| formula | symmetry | theory | ΔE_f [eV per atom] |
|---|---|---|---|
| AuRb3I2 | No. 71 | GGA-PBEsol | -1.11 |
| ScCsSe2 | No. 164 | GGA-PBEsol | -1.58 |